First-principles data

revTPSS gives a (100)-oriented CsAuBr3 perovskite surface in No. 139 (film thickness 11.9 Å) an ionization potential (IP) of 6.23 eV.
HSE06@PBE gives a two-dimensional crystal of ordered AlSe$_{0.5}$S$_{0.5}$ (remark: doubtful) an ionization potential (IP) of 6.60 eV.
PBE predicts that ordered Cd$_{0.5}$Mg$_{0.5}$S$_{0.5}$Se$_{0.5}$(11$\bar{2}$0) surface in R3m, No. 160 (6.3 Å thin film) has an ionization potential (IP) of 6.00 eV.
PBEsol predicts that ordered Hf$_{0.5}$Ti$_{0.5}$Se$_{2}$(110) surface in I4$_{1}$/amd, No. 141 (12.5 Å thin film) has an ionization potential (IP) of 5.91 eV.
HSE06 predicts that ordered BiSbS$_{1.5}$Te$_{1.5}$(010) surface in Cm, No. 8 (4.1 Å thin film) has an ionization potential (IP) of 5.46 eV.
PBE predicts that hafnium orthosilicate(110) surface in I4$_{1}$/amd, No. 141 (7.0 Å thin film) has an ionization potential (IP) of 7.84 eV.
TPSS predicts that a sheet of GeBiSbTe4 in R3m (2 layers) (remark: doubtful) has an ionization potential (IP) of 4.72 eV.
HSE06 gives a sheet of Bi2Te2Se an ionization potential (IP) of 5.80 eV.
PBEsol predicts that a sheet of TiZr2S6 has an ionization potential (IP) of 6.14 eV.
PBEsol gives zinc silicon nitride(11$\bar{2}$0) surface in P3m1, No. 156 (4.6 Å thin film) an ionization potential (IP) of 5.62 eV.
LDA gives the (11-20) surface of TlBiSeTe in R3m (6.5 Å film) an ionization potential (IP) of 4.52 eV.
PBE predicts that the (001) surface of alpha-cristobalite SiO2 in P41212 (12.4 Å film) has an ionization potential (IP) of 8.10 eV. In the lab, SiO2 (amorphous) shows an ionisation energy of 9.4 eV.